Au Σ5(310) with two C by our DFT code (PBE) → γGB -1.91 J/m2, work of separation 0.954 J/m2, dilation perpendicular to the boundary plane 1.04 Å
Al Σ5(310) GB + Co + Ni by our DFT code (PBE) → γGB -0.040 J/m2, ΔE_seg -0.424 eV per solute, dilation perpendicular to the boundary plane 1.03 Å
V Σ5(210) with P by our DFT code (PBE) → γGB 0.040 J/m2, ΔE_seg -1.42 eV per solute, embrittling potency -0.219 eV per solute, segregation energy of the most weakly bound solute -1.42 eV
Ir Σ5(310) STGB with B segregation by our DFT code (PBE) → γGB 0.456 J/m2, segregation energy of the most weakly bound solute -1.62 eV, dilation perpendicular to the boundary plane 0.557 Å
Ti Σ7(21-30) grain boundary with Ni and Ru solutes by VASP (PBEsol) → γGB -0.398 J/m2, work of separation 4.01 J/m2, ΔE_seg -1.04 eV per solute
Al Σ5(310) GB + Cu + Y by our DFT code (PBE) → γGB -0.534 J/m2, work of separation 1.99 J/m2, ΔE_seg -0.822 eV per solute
Au Σ11(113) with Be by our DFT code (PBE) → γGB -0.116 J/m2, work of separation 1.74 J/m2, segregation energy of the most weakly bound solute -0.552 eV, dilation perpendicular to the boundary plane 0.253 Å
Mo Σ5(310) GB + B + P by GGA-PBE → γGB -1.23 J/m2, embrittling potency 0.026 eV per solute, segregation energy of the most weakly bound solute -2.21 eV, dilation perpendicular to the boundary plane 0.620 Å
Mo Σ5(310) GB + B + N by VASP (PBEsol) → γGB -1.42 J/m2, embrittling potency -0.123 eV per solute, dilation perpendicular to the boundary plane 0.565 Å
Pd Σ5(210) STGB with Y segregation by GGA-PBE → γGB 0.566 J/m2, embrittling potency -0.457 eV per solute, segregation energy of the most weakly bound solute -0.737 eV, dilation perpendicular to the boundary plane 0.934 Å
Σ7(21-30) grain boundary of zirconium doped with two nickel atoms by our DFT code (PBE) → γGB -0.703 J/m2, ΔE_seg -1.71 eV per solute, dilation perpendicular to the boundary plane 0.487 Å
Cu Σ5(210) GB + B + Mo by VASP (PBEsol) → γGB -0.927 J/m2, work of separation 3.70 J/m2, dilation perpendicular to the boundary plane 0.884 Å
Pd Σ11(113) with N by GGA-PBE → γGB 0.132 J/m2, ΔE_seg -0.433 eV per solute, segregation energy of the most weakly bound solute -0.433 eV, dilation perpendicular to the boundary plane 0.301 Å
Cu Σ5(310) with Ta by VASP (PBEsol) → γGB 0.059 J/m2, ΔE_seg -1.22 eV per solute, embrittling potency -1.01 eV per solute, segregation energy of the most weakly bound solute -1.22 eV
P-doped Ti Σ7(21-30) GB by our DFT code (PBE) → γGB 0.175 J/m2, ΔE_seg -1.03 eV per solute, segregation energy of the most weakly bound solute -1.03 eV, dilation perpendicular to the boundary plane 0.367 Å
Al Σ5(310) GB + Mg + Pd by GGA-PBE → γGB -0.191 J/m2, work of separation 1.93 J/m2, ΔE_seg -0.524 eV per solute, segregation energy of the most weakly bound solute -0.556 eV